DFT results

[DFT-PBEsol] θ-CuAl2 symmetric tilt grain boundary (101)[010] with substitutional Co on Al sites, 1.08 solute atoms/nm² (remark: not checked against measurements; a lower structure of the clean boundary exists): segregation energy at the most favorable site relative to the corresponding bulk CuAl2 site, negative if segregating = -1.00 eV